Calculated properties

HSE06 on r²SCAN geometries run on cubic gallium phosphide (GaP) [F-43m], P recoil, 14.3 eV PKA bonded to 4 Ga, 144-atom supercell, 0 K, recoil along [0.75 0.4 1], 54° from the direction to a bonded neighbor, impact parameter 1.3 Å relative to the P atom 3.6 Å ahead, single trajectory (remark: not checked against measurements) finished: energy stored in the relaxed damage = 3.70 eV
HSE06 on r²SCAN geometries run on IGZO (InGaZnO4), O recoil, layered, Ga/Zn-ordered structure, axes b < a < c, bonded to 1 Ga and 3 In, 182-atom cell at 0 K, kicked along [-1 0.76 0.51], 20° from pointing at a bonded neighbour, on a line that passes 0.8 Å from the In atom 2.1 Å ahead, one trajectory after a recoil of 29.7 eV (remark: not checked against measurements; may depend on the k-points and the cell's size) finished: energy stored in the relaxed damage = 6.36 eV
r²SCAN run on disilicon dinitride oxide (Si2N2O), N recoil, sinoite structure, axes c < b < a, PKA bonded to 3 Si, 200-atom supercell, 0 K, recoil about 3° off [100] and 59° from the nearest bond direction, impact parameter 1.1 Å to the O atom 2.5 Å ahead, single trajectory at 18.8 eV PKA energy (remark: not checked against measurements) finished: energy stored in the relaxed damage = 10.40 eV
r²SCAN molecular dynamics run on WS2, recoiling S atom, 2H polytype, bonded to 3 W, 150-atom cell at 0 K, at r2SCAN+rVV10's lattice, kicked along [-0.11 -0.89 1 -0.55], 104° from pointing at a bonded neighbour, on a line that passes 1.1 Å from the S atom 4.7 Å ahead (remark: not checked against measurements) finished: energy stored in the relaxed damage (after a recoil of 15.7 eV) = 7.23 eV, energy stored in the relaxed damage (after a recoil of 17.2 eV) = 7.23 eV